First-principles data

MoSeS, 2D slab
functional: LDA
⟨dNN⟩: 2.414 Å
thickness between the outermost atoms: 3.406 Å
cell length a: 3.177 Å
cell length b: 5.491 Å
average distance between S and its 3 nearest neighbours: 2.372 Å
average distance between Se and its 3 nearest neighbours: 2.502 Å